Simulation summary

At the r²SCAN+rVV10 level, MgTe [Fm$\bar{3}$m, no. 225] shows a bulk modulus of 52 GPa.